{"compound": "monoclinic HfO2", "space_group": "P21/c", "system": "pair made of the oxygen self-interstitial and tungsten incorporated on the hafnium sublattice (O_i–W_Hf), charge +1, spin 1/2, about C1 symmetry", "method": "DD-PBE0 on HSE06 geometries", "remark": "this charge is never the stable one", "net spin on all the Hf atoms [electrons]": -0.04, "net spin on all the O atoms [electrons]": 1.04, "net spin on all the W atoms [electrons]": 0.00}